## monoclinic CuAu3Ge (P2_1/m, #11)
r2SCAN meta-GGA results
volume: 16.5 Å^3/atom

## rhombohedral VW7 (R-3m, #166)
r2SCAN meta-GGA results
volume: 15.6 Å^3/atom